DFT results

Crystal	Symmetry	Theory	Elastic constant C11 [GPa]	Elastic constant C12 [GPa]	Elastic constant C13 [GPa]	Elastic constant C22 [GPa]	Elastic constant C23 [GPa]	Elastic constant C33 [GPa]
Mn2TiV3(PO4)6	#1	r²SCAN+U	199	113	97.9	206	111	226